Calculations on rhombohedral ZnZr(BO3)2 (R-3, No. 148) with HSE yield a calculated band gap of 6.0 eV.
Calculations on orthorhombic BaPN2I (C222_1, No. 20) with HSE yield a calculated band gap of 2.9 eV.
With DD-RSH-CAM with spin-orbit coupling, we obtain for Rb2AgAlC6 (Pmm2) a calculated band gap of 5.4 eV.
With r2SCAN+D4, we obtain for triclinic N2IO6Br (P1, No. 1) a calculated band gap of 2.0 eV.